DFT results

Calculations on C28F14O6 (space group P21/c) with rVV10 yield a mean first-shell distance ⟨R⟩ for the F site of 1.341 Å. With rVV10, we obtain for C9H14F6N2O4 (space group P21) a mean first-shell distance ⟨R⟩ for the F site of 1.368 Å.